DFT results

Q: What does r2SCAN on HSE06 geometries give for a Cu atom occupying a Si lattice site in α-quartz SiO₂ [P3₂21] (charge +1, spin 2, about C2 symmetry, nucleus: Cu with 4 O at 1.74 to 1.99 Å, part of the defect and with the most spin) (remark: not checked against measurements; a lower, rearranged state exists)?
A: The copper-63 quadrupolar coupling constant is -35.8 MHz.

Task: estimate the r2SCAN on HSE06 geometries result for Cu on Hf's site in HfZrO4 [Pc] (polar orthorhombic phase, Hf and Zr in alternate (001) planes, charge -2, spin 1/2, about C1 symmetry, nucleus: Cu with 5 O at 1.99 to 2.21 Å, part of the defect and with the most spin) (remark: not checked against measurements).
Answer: copper-63 quadrupolar coupling constant 107 MHz

Task: estimate the r2SCAN on HSE06 geometries result for a Cu substitutional in cubic diamond (C) (charge -2, spin 1/2, about Cs symmetry, nucleus: Cu with 6 C at 1.78 to 2.49 Å, part of the defect and with the most spin) (remark: not checked against measurements).
Answer: copper-63 quadrupolar coupling constant -134 MHz

Task: estimate the HSE result for Cu on Ga's site in β-Ga2O3 [C2/m] (charge +1, spin 3/2, on the Ga site with 6 O at a mean 2.00 Å, about Cs symmetry, nucleus: Cu with 6 O at 1.94 to 2.03 Å, part of the defect and with the most spin) (remark: not checked against measurements).
Answer: copper-63 quadrupolar coupling constant -13.1 MHz and quadrupolar asymmetry parameter η_Q 0.18

Q: What does HSE give for a Cu atom occupying a Ga lattice site in wurtzite GaN [P6₃mc] (charge -1, spin 1/2, about Cs symmetry, nucleus: Cu with 4 N at 1.96 to 2.05 Å, part of the defect and with the most spin) (remark: not checked against measurements)?
A: The copper-63 quadrupolar coupling constant is -149 MHz and the quadrupolar asymmetry parameter η_Q is 0.14.

Task: estimate the HSE result for a Cu atom occupying a Ti lattice site in anatase TiO₂ [I4₁/amd] (charge -1, spin 1, about D2d symmetry, nucleus: Cu with 6 O at 1.96 to 1.99 Å, part of the defect and with the most spin) (remark: not checked against measurements).
Answer: copper-63 quadrupolar coupling constant 13.5 MHz and quadrupolar asymmetry parameter η_Q 0.00

Q: What does PBEsol on HSE06 geometries give for Cu on Al's site in alpha-Al2O3 [R-3c] (charge +1, spin 1/2, about C1 symmetry, nucleus: Cu with 6 O at 1.86 to 1.99 Å, part of the defect and with the most spin) (remark: not checked against measurements)?
A: The copper-63 quadrupolar coupling constant is -52.9 MHz.

Q: What does PBEsol on HSE06 geometries give for a complex of a Cu atom occupying a Zn lattice site and a missing Zn atom in wurtzite ZnO (charge +1, spin 2, about C1 symmetry, nucleus: Cu with 4 O at 1.82 to 1.94 Å, part of the defect and with the most spin) (remark: not checked against measurements; the ground state is unsure; sensitive to the k-mesh; rough, as it's sensitive to the k-mesh)?
A: The copper-63 quadrupolar coupling constant is -27.6 MHz.